Relaxed structures from a DFT study of a Si vacancy near the interface of SiO2 on Si(001) (model 3)

They can include metastable forms and reference structures, such as a clean host or a free molecule. Learned potentials proposed many of the starting structures, and made any amorphous part.

A periodic cell (H12O138Si265, charge -2), relaxed in HSE06:
415
Lattice="10.8886 10.8886 0 -10.8886 10.8886 0 0.5359 0.1607 30.0152" pbc="T T T"
O -8.052 8.19 0.187
O 2.818 8.186 0.174
O -2.586 2.71 0.291
O -2.539 13.584 0.269
Si 1.669 7.093 0.632
Si -6.487 14.973 0.646
Si -6.937 9.314 0.66
Si 3.94 9.303 0.652
Si 1.301 12.147 0.739
Si -9.599 12.151 0.711
Si 4.416 15.001 0.656
Si 1.697 17.982 0.655
Si -3.425 7.37 0.804
Si -1.722 9.085 0.757
Si -3.613 12.439 0.782
Si 7.241 12.452 0.815
Si -3.425 18.252 0.798
Si -1.734 19.976 0.766
Si -1.48 3.775 0.892
Si -1.418 14.633 0.877
Si 2.826 5.396 1.863
Si 2.85 16.302 1.887
Si -2.587 5.512 2.024
Si -5.3 8.203 1.973
Si 0.095 8.192 1.998
Si 5.583 8.194 1.962
Si -8.062 10.915 1.988
Si 2.831 10.899 2.002
Si -2.549 16.389 1.984
Si 0.098 19.086 1.989
Si -2.566 10.832 2.104
Si 8.301 10.832 2.11
Si -5.206 13.636 2.059
Si 5.658 13.644 2.085
Si 0.044 2.593 2.179
Si 0.072 13.477 2.214
Si 1.482 4.072 3.322
Si -6.661 6.763 3.293
Si 4.221 6.752 3.273
Si -6.663 12.269 3.336
Si 1.502 14.971 3.338
Si -3.937 4.157 3.428
Si -1.18 6.784 3.402
Si -9.439 9.566 3.361
Si -4.036 9.569 3.416
Si 1.452 9.556 3.371
Si 6.838 9.56 3.42
Si 4.217 12.263 3.354
Si -3.908 15.042 3.4
Si -1.171 17.672 3.39
Si -1.25 12.139 3.54
Si 9.624 12.146 3.529
Si 2.849 8.14 4.65
Si 2.842 19.039 4.647
Si 0.158 5.418 4.743
Si -2.615 8.167 4.703
Si -8.038 13.622 4.697
Si 2.853 13.623 4.714
Si -5.332 16.349 4.727
Si 0.166 16.315 4.744
Si -2.613 19.05 4.698
Si -2.613 2.728 4.766
Si -5.351 5.46 4.753
Si 0.143 10.835 4.84
Si -5.357 10.926 4.765
Si 5.528 10.922 4.779
Si -2.599 13.619 4.76
Si 0.132 21.728 4.827
Si -1.226 4.07 6.094
Si -3.981 6.826 6.079
Si 1.508 6.804 6.067
Si -6.721 9.516 6.052
Si -1.269 9.492 6.122
Si 4.166 9.514 6.067
Si -9.4 12.262 6.087
Si -3.983 12.282 6.106
Si 1.496 12.268 6.1
Si 6.903 12.277 6.123
Si -6.689 14.982 6.074
Si -1.214 14.963 6.094
Si 4.192 14.976 6.106
Si -3.968 17.709 6.082
Si 1.509 17.703 6.073
Si -1.272 20.38 6.121
Si -2.62 5.442 7.407
Si 2.848 5.454 7.445
Si 0.117 8.137 7.435
Si -5.353 8.183 7.433
Si 5.546 8.182 7.438
Si -8.061 10.877 7.421
Si -2.619 10.9 7.449
Si 2.829 10.887 7.44
Si -5.337 13.634 7.447
Si -2.601 16.326 7.421
Si 0.111 19.026 7.444
Si 0.119 2.714 7.458
Si 8.267 10.893 7.465
Si 0.129 13.61 7.465
Si 5.547 13.622 7.478
Si 2.842 16.352 7.463
Si 1.479 4.082 8.79
Si -1.265 6.784 8.763
Si 4.201 6.821 8.812
Si 1.454 9.534 8.783
Si 6.89 9.542 8.817
Si -4.007 9.55 8.788
Si 4.189 12.237 8.807
Si -6.708 12.252 8.754
Si -1.256 12.259 8.813
Si 9.631 12.255 8.825
Si -3.962 14.986 8.794
Si 1.477 14.986 8.812
Si 6.919 15 8.802
Si -1.249 17.67 8.797
Si 4.191 17.723 8.831
Si 1.461 20.415 8.78
Si 0.082 5.43 10.113
Si 8.248 8.134 10.129
Si -2.629 8.161 10.094
Si -5.368 10.927 10.131
Si -8.036 13.607 10.128
Si 5.572 5.453 10.153
Si 2.814 8.197 10.15
Si 0.104 10.885 10.154
Si 5.515 10.887 10.196
Si -2.618 13.624 10.172
Si 2.856 13.629 10.151
Si 8.257 13.638 10.175
Si 0.096 16.314 10.172
Si 5.576 16.364 10.174
Si 2.804 19.086 10.187
Si 0.122 21.767 10.152
Si 1.431 6.798 11.434
Si 9.62 9.494 11.446
Si 1.501 1.36 11.485
Si -1.247 4.103 11.525
Si -3.954 6.849 11.527
Si 6.921 6.79 11.543
Si -1.302 9.51 11.46
Si -6.737 9.616 11.516
Si -4.046 12.293 11.496
Si 1.495 12.259 11.475
Si 6.849 12.304 11.522
Si -6.666 14.952 11.479
Si 4.221 14.993 11.523
Si 1.447 17.681 11.528
Si 4.169 9.51 11.577
Si -1.278 14.995 11.553
Si 2.821 5.451 12.73
Si 8.224 10.861 12.73
Si 0.149 2.718 12.818
Si 0.042 8.122 12.79
Si -5.339 8.266 12.813
Si -2.706 10.863 12.769
Si 0.137 13.603 12.813
Si -2.586 5.489 12.902
Si 5.499 8.076 12.915
Si 2.818 10.945 12.901
Si -5.3 13.688 12.932
Si 2.875 16.356 12.876
Si 0.003 18.988 12.854
Si -8.056 10.97 12.95
Si 5.53 13.676 12.976
Si -2.7 16.274 12.959
Si -1.329 12.231 14.022
Si 9.603 12.206 14.023
Si 1.54 4.097 14.123
Si 1.376 9.511 14.076
Si 6.881 9.552 14.117
Si 1.403 20.36 14.105
Si 4.135 6.637 14.246
Si 1.506 14.962 14.188
Si 4.247 17.806 14.181
Si -1.245 6.841 14.306
Si -4.053 9.603 14.253
Si -6.703 12.408 14.335
Si 6.953 15.067 14.308
Si -1.369 17.683 14.307
Si 4.142 12.315 14.357
Si -4.184 15.155 14.431
Si 2.783 8.219 15.348
Si -0.058 10.805 15.353
Si 10.84 10.751 15.385
Si -2.594 13.646 15.363
Si 0.244 5.446 15.515
Si 5.606 10.923 15.545
Si 8.406 13.597 15.464
Si 0.143 16.308 15.526
Si 2.794 19.105 15.504
Si 3.191 3.277 15.633
Si -5.155 5.772 15.618
Si 7.995 8.129 15.61
Si -2.669 8.253 15.611
Si -5.332 11.031 15.685
Si 2.975 13.887 15.734
O 0.996 11.825 16.089
O 1.009 0.818 16.199
Si 4.542 5.251 16.324
Si 4.491 9.176 16.594
Si -0.731 3.686 16.689
Si 5.998 7.345 16.696
Si -0.896 14.581 16.698
Si 1.843 6.658 16.779
Si 9.26 9.7 16.823
Si 7.254 12.069 16.803
Si 4.169 15.543 16.832
Si 1.734 17.467 16.817
Si -6.884 9.683 16.859
Si -1.544 9.834 16.88
Si -3.6 12.212 16.899
O 2.426 2.755 17.05
Si 0.935 2.109 17.169
O 3.175 5.81 17.198
Si -3.992 7.142 17.207
Si 0.728 12.967 17.208
O 2.246 13.56 17.221
O 8.309 10.937 17.353
O -2.562 11.022 17.418
O 2.964 16.529 17.37
O -5.567 15.248 17.514
H -7.806 10.559 17.633
H 3.986 9.558 17.943
H -1.167 4.059 18.049
H -1.391 15.023 18.021
O 1.055 7.21 18.11
O 6.694 12.92 18.08
O 4.968 14.942 18.123
O 0.972 18.081 18.116
O -0.925 9.023 18.174
O -4.002 13.204 18.157
O -0.917 19.958 18.163
Si -5.494 8.57 18.33
O 0.242 12.185 18.542
O 0.505 1.479 18.61
Si -4.603 14.653 18.637
O -3.36 4.46 18.841
Si 6.282 14.302 18.798
O -1.353 6.467 18.904
Si -0.277 7.695 18.86
Si 6.303 7.856 18.921
Si -0.297 18.659 18.907
O -3.452 15.751 19.031
Si -2.919 6.022 19.077
O -1.437 17.52 19.057
O -4.832 9.83 19.181
O 6.34 9.467 19.394
O -6.09 7.567 19.503
Si -2.938 17.197 19.618
O 4.963 7.292 19.723
O -5.418 14.34 20.006
Si 0.067 1.333 20.142
Si 0.012 12.147 20.128
O 5.853 13.941 20.299
O 0.282 19.131 20.344
O 0.161 8.132 20.362
O 9.354 12.051 20.44
O -6.121 11.813 20.503
O -1.565 12.098 20.541
Si -5.222 10.483 20.613
O 4.814 11.523 20.604
O -3.18 6.271 20.683
Si 5.812 10.243 20.722
O 0.675 10.774 20.698
O -10.131 10.871 20.747
O 0.683 13.48 20.711
O 0.533 2.683 20.864
Si -6.201 13.356 21
O 3.292 13.64 20.958
O 3.143 2.882 21.073
Si -6.3 7.763 21.097
Si 4.784 13.066 21.124
O -2.779 17.078 21.244
Si 4.692 7.572 21.282
Si 0.025 9.424 21.315
Si 0.136 20.385 21.338
O -6.044 9.336 21.434
O -3.861 10.911 21.356
O 7.108 10.878 21.438
O 1.759 15.786 21.374
O 1.598 5 21.461
Si 1.874 14.159 21.546
O 3.092 18.16 21.462
O 3.142 7.252 21.597
O 5.047 9.123 21.624
O -1.558 9.688 21.562
O 9.438 9.708 21.592
Si -2.3 11.124 21.612
Si 8.673 11.131 21.598
Si 1.729 3.379 21.668
O -5.295 6.867 21.988
Si -3.873 6.123 22.141
O 5.645 6.611 22.167
Si 2.41 16.951 22.282
Si 2.36 6.083 22.379
O -5.529 13.467 22.476
Si -3.761 16.971 22.509
O -4.031 4.569 22.599
O 0.739 9.148 22.731
O 5.271 13.271 22.664
O 0.848 20.063 22.747
O 8.87 11.813 23.046
O -3.801 15.424 22.967
O -2.121 11.757 23.084
O 1.639 13.677 23.066
O 3.561 16.185 23.123
O 1.494 2.915 23.194
O 3.466 5.209 23.168
O -3.075 6.88 23.34
O 1.364 17.568 23.347
O 1.378 6.728 23.48
Si 6.183 14.3 23.521
Si -4.714 14.264 23.61
O -3.242 17.905 23.716
H 2.03 14.147 23.807
H 1.92 3.373 23.921
Si 0.676 8.1 23.949
Si 0.724 18.945 23.899
O -0.837 7.76 24.332
O 7.256 13.411 24.34
O -0.804 18.649 24.267
Si -2.796 11.991 24.519
Si 8.158 12.075 24.461
O -3.809 13.237 24.457
O 5.28 15.046 24.645
Si 3.918 5.047 24.692
Si -2.262 7.148 24.708
O -5.705 14.954 24.687
Si 3.95 15.948 24.655
O 7.277 10.779 24.931
Si -2.187 18.162 24.894
O -3.623 10.66 24.955
O 1.4 8.726 25.233
O 1.453 19.479 25.223
O 4.226 6.493 25.326
O 2.702 15.115 25.285
O 2.663 4.302 25.4
O 4.159 17.359 25.392
O -2.093 5.738 25.505
O -1.593 12.337 25.544
O 9.353 12.344 25.513
O -2.955 8.226 25.712
O 5.589 8.765 25.743
O -1.993 16.746 25.662
O -5.445 8.779 25.779
O 8.153 8.445 25.879
H -8.003 10.554 25.918
H 2.914 10.628 25.92
Si -3.978 9.455 25.972
Si 6.988 9.57 25.98
O 0.777 2.671 26.23
O 0.766 13.55 26.157
Si 4.645 7.619 26.41
Si -8.717 9.381 26.432
Si 2.213 9.444 26.425
Si -6.322 7.598 26.475
Si 2.025 14.457 26.596
Si -0.719 2.207 26.669
Si 2.046 3.551 26.684
Si -0.717 13.093 26.659
O -1.521 3.571 27.04
Si -1.876 5.154 26.999
O 3.316 8.36 26.966
O -7.648 8.315 27.065
O -1.477 14.476 27.062
Si -1.858 16.055 27.11
O -7.707 13.479 27.304
O 3.141 13.541 27.31
O -5.547 15.016 27.442
O 5.345 15.039 27.442
O -3.94 10.119 27.459
O 6.93 10.238 27.454
O 1.08 20.778 27.521
O -5.469 6.821 27.619
O 5.441 6.81 27.577
O 1.174 9.918 27.58
O 1.609 15.657 27.58
O 1.667 4.693 27.745
O -0.646 5.991 27.673
O -3.242 5.378 27.826
O -5.471 12.305 27.759
O 5.349 12.344 27.787
O -0.497 12.011 27.852
O 10.348 12.013 27.867
O -3.259 16.212 27.881
O -0.699 16.894 27.885
Si -6.275 13.681 28.017
Si 4.571 13.734 28.027
Si -4.839 16.307 28.14
Si 6.072 16.32 28.14
Si -4.703 11.085 28.514
Si 6.136 11.137 28.532
Si 0.587 5.513 28.613
Si 0.183 10.721 28.578
Si 11.041 10.714 28.561
Si 0.631 16.372 28.641
O -0.921 9.696 29.189
O 9.943 9.707 29.203
O 1.383 6.727 29.317
O -5.765 10.184 29.339
O 5.095 10.187 29.329
O 1.458 17.562 29.339
H -3.173 7.281 29.388
H -3.182 18.181 29.381
O -3.636 11.792 29.491
O 7.187 11.833 29.526
O -6.467 13.984 29.596
O 4.374 14.053 29.6
O -0.033 4.497 29.685
O 0.127 15.272 29.698
O -5.115 16.218 29.737
O 5.838 16.205 29.744
H 2.368 2.379 29.758
O -9.881 11.201 29.838
H 2.384 13.236 29.766
O 0.971 11.213 29.893
